Simulation summary

| Formula | Symmetry | Method | Remark | Net magnetic moment [μB/atom] |
|---|---|---|---|---|
| monoclinic MoVCr2O8 | Cm, no. 8 | r2SCANh | - | 0.58 |
| monoclinic PNS | Cc, no. 9 | r2SCAN+rVV10 | - | 0.00 |
| trigonal Be2CaLiSi2 | P-3m1, no. 164 | r2SCAN | - | 0.00 |
| monoclinic ZrScTlS4 | C2/m, no. 12 | r2SCAN+rVV10 | - | 0.00 |
| hexagonal TaRbSe3 | P6_3mc, no. 186 | HSEsol | - | 0.00 |
| tetragonal Pb2Gd2La4C | I4/mmm, no. 139 | PBEsol | - | 0.00 |
| tetragonal Be5S3O12Cl4 | P-4, no. 81 | HSE06 | - | 0.00 |
| Mo3P | Pm-3n | r2SCAN | - | 0.00 |
| TaNiIr2 | P4/mmm | r2SCAN | - | 0.00 |
| orthorhombic cobalt phosphosulfide (CoPS) | Pca2_1, no. 29 | r2SCAN+rVV10 | - | 0.00 |
| trigonal UCr2O6 | P-31m, no. 162 | r2SCAN | - | 0.00 |
| triclinic MgMoO6H6 | P1, no. 1 | r2SCAN+U+rVV10 | the magnetic order is undecided | 0.14 |
| KYS2 | R-3m | r2SCAN+rVV10 | - | 0.00 |
| trigonal SnIr3Li4C | P3m1, no. 156 | r2SCAN | - | 0.00 |
| orthorhombic K2P4O11 | Pba2, no. 32 | r2SCAN | - | 0.00 |
| BaZn2Ge4 | I4/mmm | PBE | - | 0.00 |
| monoclinic SnBaS2 | C2/c, no. 15 | r2SCAN+rVV10 | - | 0.00 |
| triclinic MoCa2SrO6 | P-1, no. 2 | r2SCAN | - | 0.00 |
| hexagonal Bi2SnMn3 | P6_3/mmc, no. 194 | r2SCAN | - | 1.85 |
| cubic Bi4Ni3Ac3 | I-43d, no. 220 | r2SCAN | the magnetic order is undecided | 0.05 |
| orthorhombic Lu2BaSe4 | Cmcm, no. 63 | r2SCAN | - | 0.00 |
| orthorhombic CaLiC2N | Cmc2_1, no. 36 | PBEsol | - | 0.00 |
| LiInS2 | Fd-3m | r2SCAN | - | 0.00 |
| triclinic BeLiSbO3 | P-1, no. 2 | r2SCAN | - | 0.00 |
| rhombohedral Ag10MnO2 | R-3m, no. 166 | r2SCAN | - | 0.00 |
| Ba2CdSb2 | Ibam | r2SCAN+rVV10 | - | 0.00 |
| orthorhombic SnY2Se5 | Amm2, no. 38 | r2SCAN+rVV10 | - | 0.00 |
| trigonal Zr2NF2 | P-3m1, no. 164 | r2SCAN+rVV10 | - | 0.00 |
| monoclinic Zr4SmSr3F25 | Cm, no. 8 | PBE0 | 4f moments left out | 0.00 |
| monoclinic NiK5OTe2 | P2_1, no. 4 | r2SCAN | - | 0.00 |
| V2PtB2 | Cmmm | r2SCAN | - | 0.00 |
| tetragonal Yb2CsI5 | I4/mcm, no. 140 | r2SCAN+rVV10 | - | 0.00 |